Crystal; Symmetry; Case; Theory; Result
orthorhombic Cu₃Rh; Pmm2; -; PET-MAD-S 1.6 (machine-learned potential); lowest optical phonon at the zone centre (negative if imaginary) 107.4 cm⁻¹
C15 LaPt2; Fd-3m; -; DFT-r2SCAN; lowest optical phonon at the zone centre (negative if imaginary) 54.78 cm⁻¹
monoclinic Cs₂S₄SrZn₂; C2/m; -; DFT-PBEsol; "lowest optical phonon at the zone centre (negative if imaginary) 45.43 cm⁻¹; mean electronic relative permittivity 4.656; long-wavelength refractive index (mean over directions) 2.158"
tetragonal Li₆S₂Se; I4/mmm; -; DFT-PBEsol; "lowest optical phonon at the zone centre (negative if imaginary) 115.5 cm⁻¹; mean electronic relative permittivity 4.133; mean lattice thermal conductivity at 300 K 7.810 W/(m K); lattice thermal conductivity across the c axis at 300 K 8.987 W/(m K); lattice thermal conductivity along the c axis at 300 K 5.455 W/(m K); mean lattice thermal conductivity at 300 K with a single isotope of each element 8.191 W/(m K)"
orthorhombic PRbSSe₂; Immm; -; DFT-PBEsol; lowest optical phonon at the zone centre (negative if imaginary) 18.09 cm⁻¹
cubic GaRh₇; Fm-3m; +0.8% uniaxial deformation along [001]; DFT-r2SCAN; lowest optical phonon at the zone centre (negative if imaginary) 110.9 cm⁻¹
rhombohedral InO₂Rb; R-3m; -; DFT-PBEsol; "lowest optical phonon at the zone centre (negative if imaginary) 79.19 cm⁻¹; mean electronic relative permittivity 4.123; long-wavelength refractive index (mean over directions) 2.030; birefringence (extraordinary less ordinary index) -0.137"
MoPt2-type Pt₂W; -; -2.25% uniaxial deformation along [100]; EAM (force field); lowest optical phonon at the zone centre (negative if imaginary) 63.14 cm⁻¹
hexagonal AlCNbZr; P-6m2; -; PET-MAD-S 1.6 (machine-learned potential); lowest optical phonon at the zone centre (negative if imaginary) 79.31 cm⁻¹
rhombohedral GaNTi₂; R-3m; applied [1-100]–[0001] shear of +0.75%; PET-OMat-S (machine-learned potential); lowest optical phonon at the zone centre (negative if imaginary) 128.4 cm⁻¹
orthorhombic CaPt₂Y; Amm2; -; PET-MAD-S 1.6 (machine-learned potential); lowest optical phonon at the zone centre (negative if imaginary) 75.89 cm⁻¹
cubic Li₂RhSb; F-43m; -; DFT-PBEsol; "lowest optical phonon at the zone centre (negative if imaginary) 164.0 cm⁻¹; electrons' mean free path at 300 K 6.431 nm"
rhombohedral AgAuF₆; R-3; -; DFT-PBEsol; lowest optical phonon at the zone centre (negative if imaginary) 39.74 cm⁻¹
rhombohedral Ca₂LaO₂; R-3m; -; rVV10; lowest optical phonon at the zone centre (negative if imaginary) 101.9 cm⁻¹
MgHg2Zn2Te5; R3m; -; DFT-PBEsol; "lowest optical phonon at the zone centre (negative if imaginary) 17.34 cm⁻¹; lattice thermal conductivity across the c axis at 300 K 2.215 W/(m K)"
monoclinic AgAsCl₆Cs; C2; +1% uniaxial deformation along [001]; HSE03; lowest optical phonon at the zone centre (negative if imaginary) 25.09 cm⁻¹